Simulation summary

Formula	Symmetry	Case	Theory	Remark	Result	lab value
ordered Zr0.5Ti0.5Sn	Pmn21, orthorhombic	Pb substituting for Sn (10-fold site), 1 in every 16 substituted	LDA	-	electronic DOS in a window of about ±0.4 eV centered on the Fermi energy 0.562 states/eV per atom	-
AsGa3Sb2	P3m1, trigonal	N substituting for As, 1 in every 4 substituted	PBE	-	electronic DOS in a window of about ±0.4 eV centered on the Fermi energy 0.137 states/eV per atom	-
W2Mo	Cmmm	-	MACE-MPA-0 (machine-learned potential)	-	ΔH_f 0.00 eV per atom	-
Cu5Zn2	R-3m	(11-20) surface, 3.9 Å film	r2SCAN	-	electronic DOS in a window of about ±0.2 eV centered on the Fermi energy 0.352 states/eV per atom	-
Bi5SbTe9	Cm, monoclinic	isolated sheet, layer number N = 1	PBE+D3(BJ)	-	mean nearest-neighbor separation 3.063 Å; geometric thickness (center to center of the outermost atoms) 7.554 Å; unit-cell parameter a 7.508 Å	-
Cu2InAlO4	Pnnm	neutral In vacancy, 32-atom cell	r2SCAN	-	net spin magnetisation per cell 3 μ_B; largest on-site spin moment 0.304 μ_B	-
Al2As2GaN(100)	Imm2, orthorhombic	d_slab = 3.8 Å	PBE	-	conduction band minimum below the vacuum level 3.50 eV	-
AsIn3PSb(11-20)	P3m1, trigonal	d_slab = 8.9 Å	HSEsol	-	calculated smallest direct gap 1.368 eV	-
C3GeSi3Sn	P3m1, trigonal	In substituting for Ge, 1 in every 4 substituted	LDA	-	electronic DOS in a window of about ±0.4 eV centered on the Fermi energy 0.175 states/eV per atom	-
calcium indium aluminum oxide CaInAlO4	R3m, rhombohedral	-	PBEsol	-	calculated bandgap 2.18 eV	-
magnesium cadmium zinc oxide MgCdZn2O4	Amm2, orthorhombic	Ag substituting for Cd, 12.5% Ag-doped	PBE	-	unit-cell parameter a 3.334 Å; lattice parameter b 7.979 Å; length of lattice vector c 8.370 Å; doped-site bond distance d_avg, averaged over the 4 nearest neighbours 2.235 Å; change in average atomic volume -0.207 %	-
Ge3Si7VW4	Cm, monoclinic	neutral Si vacancy (site 4 of 7), 30-atom host supercell	PBEsol	-	average outward movement of the atoms coordinating the defect site -0.013 Å; maximum host-atom displacement 0.137 Å	-
BrIPb	P3m1, trigonal	isolated sheet, layer number N = 1	LDA	-	ΔH_f -1.01 eV per atom	-
BiNbO8Si2	I-4m2, tetragonal	-	PBE	doubtful	calculated bandgap 1.11 eV	-
MoSi2-type CuHf2	I4/mmm, tetragonal	neutral Hf-on-Cu antisite defect, 27-atom cell, Hf-rich growth conditions	MACE-MPA-0 (machine-learned potential)	-	E_form 1.21 eV	-
In3Ga2AlP6	Pm	-	PBE	-	ΔH_f -0.34 eV per atom	-
BiSbTe3	R3m, rhombohedral	isolated sheet, layer number N = 1	vdW-DF	-	VBM depth below vacuum 5.14 eV	-
TiCoPtAl intermetallic	Pmmm, orthorhombic	-	PBE	-	ΔH_f -0.68 eV per atom	-
TiBiAl2O6	R3	-	MACE-MPA-0 (machine-learned potential)	-	volume 10.7 Å3/atom	-
PbSe (lead(II) selenide)	Cmcm, orthorhombic	-	PBE0@PBE	-	calculated smallest direct gap 1.731 eV	PbSe (rocksalt, Fm-3m): smallest direct gap 0.29 eV (300 K)
tantalum niobium oxide TaNbO5	Pm, monoclinic	Mo substituting for Ta, 1 in every 4 substituted	revTPSS	-	net spin magnetisation per cell 1 μ_B; largest on-site spin moment 0.787 μ_B	-
gallium aluminum oxide GaAlO3	R3c, rhombohedral	(11-20) facet, d_slab = 4.9 Å	PET-OMAD-S (machine-learned potential)	-	surface energy γ 1.68 J/m2	-
LiGaO2 (lithium gallium oxide)	Pna21, orthorhombic	(100) facet, d_slab = 5.4 Å	HSE06	-	calculated smallest direct gap 5.045 eV	bulk LiGaO2 (orthorhombic, Pna21): band gap 5.6 eV
ordered Sn0.25Si0.75(001)	Cmcm, orthorhombic	6.0 Å film with H-terminated surfaces	r2SCAN	-	calculated smallest direct gap 1.676 eV	-